HSE06 on r2SCAN geometries predicts that an In atom (bonded to 5 O; 3.71 Å from the defect) at an O vacancy (charge 0; the missing O was bonded to 2 In and 2 Zn; nearest metals In at 1.4 Å, Zn at 2.0 Å, Zn at 2.0 Å, Zn at 3.3 Å and Ga at 3.3 Å) in non-crystalline InGaZnO4 formed by cooling at 270 kelvin per picosecond (remark: such values missed their lab check, which had only other elements; a learned potential made the glass; the structure isn't a minimum in HSE06; includes a lasting rearrangement of the glass) has a quadrupole coupling C_Q of ¹¹⁵In of -256 MHz.